DFT results

1. non-crystalline In-Ga oxide of metal composition In:Ga = 2:1, O atom (bonded to 3 In at 2.05 to 2.18 Å), sample 6, generated by quenching, no defect introduced: r²SCAN with semicore states (remark: such values missed their lab check; a learned potential made the glass) ¹⁷O quadrupole coupling constant (C_Q) 5.25 MHz
2. non-crystalline Ga-Zn oxide of metal composition Ga:Zn = 5:1, O atom (bonded to 3 Ga and 1 Zn; to 2 Ga and 1 Zn without the defect; 2.48 Å from the defect) at an O vacancy (charge 0; the missing O was bonded to 2 Ga and 1 Zn; nearest metals Ga at 1.3 Å, Zn at 1.8 Å, Ga at 2.4 Å, Ga at 2.9 Å and Zn at 3.5 Å): r2SCAN (remark: such values missed their lab check; a learned potential made the glass) ¹⁷O quadrupole coupling constant (C_Q) 3.37 MHz, asymmetry parameter η of the electric field gradient tensor 0.87
3. In-Ga-Zn oxide (amorphous, 1:1:4 metal atomic ratio), O atom (bonded to 2 In and 2 Zn; 2.69 Å from the defect) at interstitial H (charge -1; as H on metal; nearest metals Zn at 1.7 Å, In at 2.0 Å, Zn at 2.8 Å, In at 3.3 Å and Zn at 3.4 Å): HSE06 on r²SCAN geometries (remark: such values missed their lab check; a learned potential made the glass; usually not the lowest form at this charge) ¹⁷O quadrupole coupling constant (C_Q) 3.26 MHz
4. In-Ga-Zn oxide (amorphous, 1:4:1 metal atomic ratio), O atom (bonded to 3 Ga at 1.85 to 1.98 Å), sample 8, generated by quenching, no defect introduced: r²SCAN with semicore states (remark: such values missed their lab check; a learned potential made the glass) ¹⁷O quadrupole coupling constant (C_Q) 6.07 MHz
5. non-crystalline Ga-Zn oxide of metal composition Ga:Zn = 1:2, O atom (bonded to 1 Ga and 2 Zn; 2.47 Å from the defect) at interstitial H (charge -1; as H on metal; nearest metals Zn at 1.6 Å, Zn at 1.7 Å, Zn at 2.0 Å, Zn at 2.7 Å and Zn at 3.4 Å): LAK on r²SCAN geometries (remark: such values missed their lab check; a learned potential made the glass; usually not the lowest form at this charge) ¹⁷O quadrupole coupling constant (C_Q) 4.39 MHz
6. amorphous In-Zn oxide (In:Zn = 1:1), O atom (bonded to 1 In and 3 Zn; 2.57 Å from the defect) at interstitial H (charge -1; as H on metal; nearest metals In at 1.8 Å, In at 1.9 Å, Zn at 2.9 Å, Zn at 3.0 Å and Zn at 3.2 Å): HSE06 on r²SCAN geometries (remark: such values missed their lab check; a learned potential made the glass; usually not the lowest form at this charge) ¹⁷O quadrupole coupling constant (C_Q) 2.97 MHz
7. low-density amorphous InGaZnO4 (5.24 g/cm³), O atom (bonded to 2 Ga and 1 Zn; to 1 In, 2 Ga and 1 Zn without the defect; 3.11 Å from the defect) at an O vacancy with one H 4.2 Å away (charge -1; as H on metal; the missing O was bonded to 2 In and 1 Zn; the metals nearest to the vacant site are In at 1.6 Å, In at 1.8 Å, Zn at 2.2 Å, Zn at 2.6 Å and In at 3.4 Å): HSE06 on r²SCAN geometries (remark: such values missed their lab check; a learned potential made the glass; metals trap two of the electrons, and in HSE06 such forms are almost never as stable as charge +1) ¹⁷O quadrupole coupling constant (C_Q) 4.49 MHz
8. non-crystalline In-Ga oxide of metal composition In:Ga = 3:1, O atom (bonded to 4 In; 3.51 Å from the defect) at interstitial H (charge +1; as a hydroxyl; nearest metals In at 2.5 Å, In at 2.7 Å, In at 2.9 Å, In at 3.0 Å and In at 3.1 Å): LAK on r²SCAN geometries (remark: such values missed their lab check; a learned potential made the glass) ¹⁷O quadrupole coupling constant (C_Q) 1.82 MHz
9. non-crystalline In-Ga oxide of metal composition In:Ga = 1:1, O atom (bonded to 1 In and 2 Ga; 3.10 Å from the defect) at an O vacancy holding one H (charge +1; as H on metal; the missing O was bonded to 3 In and 1 Ga; nearest metals In at 2.5 Å, In at 2.5 Å, In at 2.7 Å, Ga at 2.7 Å and In at 3.0 Å): HSE06 on r²SCAN geometries (remark: such values missed their lab check; a learned potential made the glass; includes a lasting rearrangement of the glass) ¹⁷O quadrupole coupling constant (C_Q) 5.35 MHz
10. amorphous In-Zn oxide (In:Zn = 1:5), O atom (bonded to 1 In and 2 Zn; to 1 In and 3 Zn without the defect; 3.17 Å from the defect) at interstitial H (charge -1; as H on metal; nearest metals Zn at 1.7 Å, Zn at 1.7 Å, Zn at 1.9 Å, Zn at 3.1 Å and Zn at 3.2 Å): HSE06 on r²SCAN geometries (remark: such values missed their lab check; a learned potential made the glass; usually not the lowest form at this charge) ¹⁷O quadrupole coupling constant (C_Q) 1.58 MHz
11. non-crystalline In-Zn oxide of metal composition In:Zn = 2:1, O atom (bonded to 3 In and 1 Zn; 3.18 Å from the defect) at an O vacancy (charge +2; the missing O was bonded to 3 In and 1 Zn; nearest metals Zn at 2.0 Å, In at 2.4 Å, In at 2.5 Å, In at 2.6 Å and In at 3.3 Å): HSE06 on r²SCAN geometries (remark: such values missed their lab check; a learned potential made the glass; the sign means little, as η is near 1) ¹⁷O quadrupole coupling constant (C_Q) 3.27 MHz
12. non-crystalline In-Zn oxide of metal composition In:Zn = 1:2, O atom (bonded to 1 In and 2 Zn at 1.92 to 2.08 Å), sample 4, generated by quenching, no defect introduced: LAK on r²SCAN geometries (remark: such values missed their lab check; a learned potential made the glass) ¹⁷O quadrupole coupling constant (C_Q) 4.26 MHz
13. non-crystalline In-Zn oxide of metal composition In:Zn = 5:1, O atom (bonded to 4 In; 3.23 Å from the defect) at an O vacancy (charge +2; the missing O was bonded to 3 In; nearest metals In at 2.3 Å, In at 2.5 Å, In at 3.0 Å, In at 3.6 Å and In at 3.7 Å): LAK on r²SCAN geometries (remark: such values missed their lab check; a learned potential made the glass; includes a lasting rearrangement of the glass) ¹⁷O quadrupole coupling constant (C_Q) 1.73 MHz
14. In-Ga-Zn oxide (amorphous, 3:1:1 metal atomic ratio), O atom (bonded to 3 In at 2.06 to 2.13 Å), sample 5, generated by quenching, no defect introduced: LAK on r²SCAN geometries (remark: such values missed their lab check; a learned potential made the glass) ¹⁷O quadrupole coupling constant (C_Q) 2.30 MHz
15. amorphous In-Ga-Zn oxide (In:Ga:Zn = 3:1:2), O atom (bonded to 3 In and 1 Zn; 3.36 Å from the defect) at an O vacancy holding two H (charge 0; as two H on metals; the missing O was bonded to 4 In; nearest metals In at 2.1 Å, In at 2.2 Å, In at 2.5 Å, In at 2.5 Å and Ga at 3.6 Å): r2SCAN (remark: such values missed their lab check; a learned potential made the glass) ¹⁷O quadrupole coupling constant (C_Q) -2.41 MHz, asymmetry parameter η of the electric field gradient tensor 0.59
16. In-Ga-Zn oxide (amorphous, 1:3:6 metal atomic ratio), O atom (bonded to 2 Ga and 2 Zn; 3.25 Å from the defect) at an O vacancy (charge +2; the missing O was bonded to 1 Ga and 3 Zn; nearest metals Zn at 1.7 Å, Ga at 2.3 Å, Ga at 2.6 Å, Zn at 2.8 Å and Zn at 2.8 Å): r2SCAN (remark: such values missed their lab check; a learned potential made the glass; includes a lasting rearrangement of the glass) ¹⁷O quadrupole coupling constant (C_Q) -2.41 MHz, asymmetry parameter η of the electric field gradient tensor 0.33